When H abstraction from CH3CH(CH3)OH* forming CH3CH(CH3)O* and H* on Ru(0001) functionalized with 2.5 acac per nm² (1.59 nm² cell, acac: acetylacetonate) is calculated with RPBE//rev-vdW-DF2 (remark: the barrier may be too high, as the path starts above the reactants' lowest state; any barrier to entering the layer is left out), the E_TS − E(gas-phase reactant) is 1.28 eV. We ran r2SCAN+rVV10//rev-vdW-DF2 on the elementary reaction SiCl4* → SiCl3* + Cl* on Si-terminated MoSi2(112) (tetragonal phase) at a preadsorbed Si coverage of 16.9 nm⁻² (slab cell with a surface area of 1.24 nm²) (remark: the same calculation in rev-vdW-DF2 missed its lab check on clean surfaces' barriers; the layer has a lower arrangement that the search missed; the surface itself rearranges; counts from the reactant's rearranged layer; DFT didn't follow the whole path) and found that its E_TS − E(gas-phase reactant) is -0.01 eV and its ΔE_a,app (covered − clean), with gas-phase reference states is -0.54 eV. When Zn(C2H5)2(ads) → Zn(C2H5)(ads) + C2H5(ads) on Ir(111) at an acac precoverage of 3.1 nm⁻² (1.61 nm² cell, acac: acetylacetonate) is calculated with r2SCAN+rVV10//rev-vdW-DF2 (remark: the same calculation in rev-vdW-DF2 missed its lab check on clean surfaces' barriers; the layer has a lower arrangement that the search missed; the layer rearranges into a higher form than its reference, and a lower one may exist; the search may have missed a lower arrangement of the layer; getting through the layer probably has a higher barrier), the E_TS − E(gas-phase reactant) is -0.43 eV. When the reaction Al(CH3)2Cl* → Al(CH3)2* + Cl* on Al-terminated γ-TiAl(110) precovered with 17.5 Al per nm² (slab cell with a surface area of 1.37 nm²) is calculated with RPBE//rev-vdW-DF2, the E_TS − E(gas-phase reactant) is -0.12 eV and the ΔE_a,app (covered − clean), with gas-phase reference states is 0.17 eV. We ran optB88-vdW//rev-vdW-DF2 on the reaction Mo((CH3)3CN)2(N(CH3)2)2* → Mo((CH3)3CN)(N(CH3)2)2* + (CH3)3CN* on Mo(321) precovered with 3.0 N(CH3)2 per nm² (slab cell with a surface area of 1.67 nm²) (remark: the same calculation in rev-vdW-DF2 missed its lab check on clean surfaces' barriers; the saddle has no imaginary mode on a rigid slab; any barrier to entering the layer is left out) and found that its E_TS − E(gas-phase reactant) is 0.76 eV. When the reaction C6H6* → cyclo[CCHCHCHCHCH]* + H* on Si-terminated tetragonal WSi2(112) precovered with 14.5 Si per nm² (slab cell with a surface area of 1.24 nm²) is calculated with rev-vdW-DF2 (remark: this method missed its lab check on clean surfaces' barriers; the search may have missed a lower arrangement of the layer), the E_TS − E(gas-phase reactant) is 0.12 eV and the ΔE_a,app (covered − clean), with gas-phase reference states is -0.25 eV. We ran r2SCAN+rVV10//rev-vdW-DF2 on the reaction AlI3* → AlI2* + I* on Al-terminated Al3Ti(110) precovered with 3.6 CH3CH(CH3)O per nm² (1.4 nm² cell) (remark: the same calculation in rev-vdW-DF2 missed its lab check on clean surfaces' barriers; the saddle has no imaginary mode on a rigid slab; the layer rearranges into a higher form than its reference, and a lower one may exist; any barrier to entering the layer is left out; the top lies below the separated reactants or products) and found that its E_TS − E(gas-phase reactant) is -1.23 eV. We ran rev-vdW-DF2 on the reaction BH3* → BH2* + H* on Rh(111) precovered with 2.5 Me-amd per nm² (1.57 nm² cell, Me-amd: N,N'-dimethylacetamidinate) (remark: this method missed its lab check on clean surfaces' barriers; any barrier to entering the layer is left out) and found that its E_TS − E(gas-phase reactant) is -2.56 eV. When the reaction Ti(N(CH3)2)2Cl2* → Ti(CH3NCH2)(N(CH3)2)Cl2* + H* on Si-terminated C54-TiSi2(111) precovered with 8.8 Cl per nm² (slab cell with a surface area of 1.36 nm²) is calculated with optB88-vdW//rev-vdW-DF2 (remark: the same calculation in rev-vdW-DF2 missed its lab check on clean surfaces' barriers; the barrier may be too high, as the path starts above the reactants' lowest state; the surface itself rearranges; counts from the reactant's rearranged layer; the top may be too high, as its layer is in a higher form than the reactant's; the search may have missed a lower arrangement of the layer; may include a further rebuilding of the surface), the E_TS − E(gas-phase reactant) is 0.72 eV. We ran RPBE//rev-vdW-DF2 on the reaction Ru(EtCp)2* → Ru(cyclo[C(CHCH3)CHCHCHCH])(EtCp)* + H* on Al-terminated RuAl(100) precovered with 4.3 C2H5 per nm² (1.61 nm² cell) and found that its E_TS − E(gas-phase reactant) is 3.78 eV and its ΔE_a,app (covered − clean), with gas-phase reference states is 1.95 eV. We ran rev-vdW-DF2 on the reaction Co(acac)3* → Co(acac)2* + acac* on Co/Si-terminated CoSi(100) precovered with 14.1 Si per nm² (1.56 nm² cell, acac: acetylacetonate) (remark: this method missed its lab check on clean surfaces' barriers) and found that its E_TS − E(gas-phase reactant) is -0.65 eV. When the elementary step MoOCl4* → MoOCl3* + Cl* on the Si termination of Mo3Si(110) at 14.8 nm⁻² H precoverage (slab cell with a surface area of 1.35 nm²) is calculated with RPBE//rev-vdW-DF2 (remark: the saddle has no imaginary mode on a rigid slab; the layer rearranges into a higher form than its reference, and a lower one may exist; any barrier to entering the layer is left out), the E_TS − E(gas-phase reactant) is -0.96 eV. When the elementary step Si3H8* → SiH3SiH2SiH2* + H* on the Cl-precovered (8.9 per nm²) Si-terminated IrSi(011) surface, axes b < a < c (slab cell with a surface area of 1.57 nm²) is calculated with rev-vdW-DF2 (remark: this method missed its lab check on clean surfaces' barriers; the saddle has no imaginary mode on a rigid slab; any barrier to entering the layer is left out; DFT didn't follow the whole path), the E_TS − E(gas-phase reactant) is -0.08 eV. When the reaction SiH3CH3* → CH3* + SiH3* on Si-terminated TaSi2(10-12) precovered with 7.9 CH3 per nm² (slab cell with a surface area of 1.53 nm²) is calculated with r2SCAN+rVV10//rev-vdW-DF2 (remark: the same calculation in rev-vdW-DF2 missed its lab check on clean surfaces' barriers; the layer has a lower arrangement that the search missed; the barrier may be too high, as the path starts above the reactants' lowest state; the surface itself rearranges; counts from the reactant's rearranged layer; the top may be too high, as its layer is in a higher form than the reactant's; further bonds break past the saddle), the E_TS − E(gas-phase reactant) is 2.22 eV. When the reaction Al(C2H5)3* → Al(C2H5)2* + C2H5* on Al/Rh-terminated RhAl(110) precovered with 3.0 PF3 per nm² (1.01 nm² cell) is calculated with RPBE//rev-vdW-DF2 (remark: the layer rearranges into a higher form than its reference, and a lower one may exist), the E_TS − E(gas-phase reactant) is 1.62 eV and the ΔE_a,app (covered − clean), with gas-phase reference states is 1.42 eV. We ran rev-vdW-DF2 on ScBr3* → ScBr2* + Br* on Al-precovered Al/Sc-terminated Al3Sc(111) (16.4 Al/nm²) (slab cell with a surface area of 1.16 nm²) (remark: this method missed its lab check on clean surfaces' barriers; the barrier may be too high, as the path starts above the reactants' lowest state) and found that its E_TS − E(gas-phase reactant) is -1.89 eV and its ΔE_a,app (covered − clean), with gas-phase reference states is 0.53 eV.